DFT results

- P63/mmc MoS2(0001) on P4/nmm NdOCl(001): r2SCAN+rVV10 with HSE06 band edges (remark: 4f levels left out) valence-band edge of MoS2 above that of NdOCl 2.15 eV, conduction-band edge of MoS2 above that of NdOCl -2.34 eV
- P42/mnm TiO2(110) on I41/a SrAu2O4(112): r2SCAN+rVV10 with HSE06 band edges valence-band edge of TiO2 above that of SrAu2O4 -1.27 eV, conduction-band edge of TiO2 above that of SrAu2O4 -1.02 eV
- P-4m2 AlGaAs2(100) [zincblende (110)] on Fm-3m HoN(100): r2SCAN+rVV10 with HSE06 band edges (remark: 4f levels left out) valence-band edge of AlGaAs2 above that of HoN 0.514 eV, conduction-band edge of AlGaAs2 above that of HoN 1.43 eV
- triclinic Fe3Al2Si3(001)/rhombohedral KDyS2(0001) interface: r2SCAN+rVV10 with HSE06 band edges (remark: 4f levels left out) valence-band edge of Fe3Al2Si3 above that of KDyS2 0.939 eV, conduction-band edge of Fe3Al2Si3 above that of KDyS2 -1.22 eV
- cubic indium antimonide (110)/orthorhombic phosphorus(010) interface: r2SCAN+rVV10 with HSE06 band edges valence-band edge of InSb above that of P -0.125 eV, conduction-band edge of InSb above that of P -0.429 eV
- rhombohedral germanium telluride (11-20)/t-HfO2(100) interface, coincidence cell 3: r2SCAN+rVV10 with HSE06 band edges valence-band edge of GeTe above that of HfO2 3.86 eV, conduction-band edge of GeTe above that of HfO2 -1.74 eV
- R-3m B(01-12) on P42/mnm SnO2(100): r2SCAN+rVV10 with HSE06 band edges valence-band edge of B above that of SnO2 3.59 eV, conduction-band edge of B above that of SnO2 2.79 eV
- monoclinic strontium metaniobate (010)/cubic cesium lead chloride (110) interface: r2SCAN+rVV10 with HSE06 band edges valence-band edge of SrNb2O6 above that of CsPbCl3 -2.50 eV, conduction-band edge of SrNb2O6 above that of CsPbCl3 0.460 eV
- monoclinic strontium pyroborate (001)/orthorhombic BaCu2S2(100) interface: r2SCAN+rVV10 with HSE06 band edges valence-band edge of Sr2B2O5 above that of BaCu2S2 -2.04 eV, conduction-band edge of Sr2B2O5 above that of BaCu2S2 2.10 eV
- Pnma AlO2H(100) on P42/mnm SnO2(110): r2SCAN+rVV10 with HSE06 band edges valence-band edge of AlO2H above that of SnO2 -0.136 eV, conduction-band edge of AlO2H above that of SnO2 4.86 eV
- cubic copper(I) chloride (110)/skutterudite cobalt triantimonide (110) interface: r2SCAN+rVV10 with HSE06 band edges valence-band edge of CuCl above that of CoSb3 -0.936 eV, conduction-band edge of CuCl above that of CoSb3 0.634 eV
- hexagonal gallium nitride (10-10)/tetragonal Ca4Sb2O(001) interface: r2SCAN+rVV10 with HSE06 band edges valence-band edge of GaN above that of Ca4Sb2O -1.89 eV, conduction-band edge of GaN above that of Ca4Sb2O -0.0551 eV
- cubic argon(111)/trigonal SrMg2N2(0001) interface: r2SCAN+rVV10 with HSE06 band edges valence-band edge of Ar above that of SrMg2N2 -7.71 eV, conduction-band edge of Ar above that of SrMg2N2 -0.243 eV
- tetragonal strontium orthotitanate (110)/rhombohedral aluminum fluoride (01-12) interface: r2SCAN+rVV10 with HSE06 band edges valence-band edge of Sr2TiO4 above that of AlF3 3.98 eV, conduction-band edge of Sr2TiO4 above that of AlF3 -3.24 eV
- I4/mmm Rb2CaH4(001) on P3221 SiO2(01-11): r2SCAN+rVV10 with HSE06 band edges valence-band edge of Rb2CaH4 above that of SiO2 1.95 eV, conduction-band edge of Rb2CaH4 above that of SiO2 -1.49 eV
- cubic titanium nickel tin (100)/cubic zinc gallate (100) interface, coincidence cell 2: r2SCAN+rVV10 with HSE06 band edges valence-band edge of TiNiSn above that of ZnGa2O4 3.75 eV, conduction-band edge of TiNiSn above that of ZnGa2O4 -0.0696 eV